HSE06 on r²SCAN geometries run on indium gallium oxide (amorphous, 1 In per 2 Ga), O atom (bonded to 1 In and 2 Ga; 3.98 Å from the defect) at interstitial H (charge -1; as a hydroxyl; nearest metals Ga at 2.4 Å, In at 2.6 Å, Ga at 2.7 Å, Ga at 2.8 Å and Ga at 3.1 Å) (remark: such values missed their lab check; a learned potential made the glass; metals trap two of the electrons, and in HSE06 such forms are almost never as stable as charge +1; includes a lasting rearrangement of the glass) finished: oxygen-17 quadrupolar coupling C_Q = 5.18 MHz